compound  case  method  remark  result
(101)-oriented alpha-cristobalite SiO<sub>2</sub> with 4.9 Q3 Si-OH surface sites per nm²  band of the Mo-O stretch of OH bonded to Mo (mixed with the motion of the slab's own bonds; one mode per cell) at the reacting site after the step O-MoCl4* + H2O → O-MoCl3(OH)* + HCl (earlier: MoCl5 binds at O-H and loses Cl as HCl), 1.6 nm² supercell  DFT (PBEsol)  the product may have lower forms  mean length of the stretching bonds 1.850 Å
β-Si3N4(0001) with 6.0 NH2 and 6.0 NH per nm²  band of the Si-N stretch of NH2 bonded to Si (mixed with the motion of the slab's own bonds; one mode per cell) at the reacting site before the step N-H* + SiH2I2 → N-SiH2I* + HI, 1.5 nm² cell  rev-vdW-DF2  -  mean length of the stretching bonds 1.741 Å
Si(001)-2×1 with adsorbed H on all spectator sites  band of the symmetric Si-H stretch of SiH3 bonded to Ge (one mode per cell) at the reacting site after the step SiH3Cl(g) → SiH3* + Cl* (at neighbouring atoms of two dimers in one row (bare Ge and bare Ge)), 2.4 nm² supercell  DFT (PBEsol)  the product may have lower forms  mean length of the stretching bonds 1.499 Å
hydroxylated monoclinic HfO2(-111), with 2.3 terminal OH and 2.3 bridging OH per nm²  band of the antisymmetric Hf-O stretch of O bonded to three Hf (mixed with the bend of OH bonded to two Hf; skeletal bend at Hf bonded to seven O; one mode per cell) at the reacting site after the step O-HfCl3* + H2O → O-HfCl2(OH)* + HCl (earlier: HfCl4 binds at O-H and loses Cl as HCl), 1.3 nm² cell  rev-vdW-DF2  the product may have lower forms  mean length of the stretching bonds 2.018 Å
bare AlN(10-10)  band of the antisymmetric Al-N stretch of N bonded to two Al and Mo (mixed with the skeletal bend at Mo bonded to Cl, N and two O; one mode per cell) at the reacting site after the step MoO2Cl2 → MoO2Cl* + Cl*, 0.9 nm² supercell  r2SCAN+rVV10  the product may have lower forms  mean length of the stretching bonds 1.891 Å; Cartesian force constant between the bond's two atoms (along the bond) 8.4 eV/Å²; share of the named motion in the band 59 %